We ran GGA-PBE on GaCrS3 [Pnma] and found that its largest atomic moment is 2.67 μB, its magnetisation is 0.00 T and its lead of parallel spins over the best other order is -12 meV per magnetic atom.